HSE06 run on Ba4CaTe5 (R-3m), (11-20) surface, 9.6 Å film finished: calculated min. direct gap = 2.467 eV
HSE06 run on hexagonal Ga2Mo2C (P63/mmc), germanium-for-gallium substitution, substitution level 1/16 finished: substitution energy E_sub = 0.0 eV
optB86b-vdW run on tetragonal Ru2SrSiP(100) (I4mm), 6.2-Å-thick slab (remark: doubtful: it includes the strain energy of another functional's geometry) finished: surface energy γ = 2.0 J/m2
LDA (VWN) run on orthorhombic Ga2AlCu2Sc (Cccm) finished: mean density of states in a window of roughly ±0.4 eV centred on EF = 0.313 states/eV per atom
r²SCAN run on tetragonal AlRu4Nb3(110) (P4/mmm), 6.5-Å-thick slab finished: mean density of states in a window of roughly ±0.2 eV centred on EF = 0.635 states/eV per atom
GAM run on Ir2O2F3, (001) slab, thickness ≈ 11 Å, indices referred to the ordered cell finished: vacuum work function = 6.3 eV
GGA-PBEsol run on tetragonal Mn2VNb(110) (P4/mmm), 4.1-Å-thick slab (remark: doubtful) finished: vacuum work function = 4.5 eV
HSE06 run on monoclinic SnPbS2(010) (C2/m), 6.2-Å-thick slab finished: ionization potential (IP) = 4.3 eV
SevenNet-0 (machine-learned potential) run on monoclinic ZrHfN2 (C2/m) finished: VRH shear modulus G = 106.6 GPa, modulus of elasticity (Hill average) = 281.1 GPa, Poisson's ratio (Voigt–Reuss–Hill average) = 0.319, vL (polycrystal) = 6.233 km/s, shear sound speed (polycrystalline) = 3.216 km/s, Debye temperature from elastic constants = 468.3 K
r²SCAN run on RbGd2CuS4 (Cmcm), Lu substituting for Gd, 12.5% Lu finished: calculated widest DOS gap near the Fermi level EF = 1.020 eV, calculated HOMO-LUMO energy gap ΔEHL = 1.020 eV
HSEsol run on trigonal Mg2CaAsSb(11-20) (P3m1), 11.2-Å-thick slab finished: CBM depth below vacuum = 3.2 eV
GGA-PBEsol run on monoclinic Zn2Ba3Ge4 (C2/m) (remark: without LO-TO splitting) finished: ω_max(Γ) = 238 cm⁻¹
r²SCAN run on tetragonal HgPd5P (P4/mmm), gold-for-mercury substitution, substitution level 1/4 finished: substitution energy E_sub = 0.5 eV
GGA-PBEsol run on LiCdBO3 (P-6), Sb substituting for Cd, 1 in 6 finished: substitution energy E_sub = 2.4 eV
r2SCAN+rVV10 run on tetragonal Ni7Pt2Fe3 (P4/mmm), manganese-for-nickel substitution (next to 4 Fe and 8 Ni), substitution level 1/28 (remark: doubtful: it includes the strain energy of another functional's geometry) finished: substitution energy E_sub = -0.1 eV
r²SCAN run on tetragonal ZnPt5Co4(110) (P4/mmm), 5.7-Å-thick slab finished: vacuum work function = 5.0 eV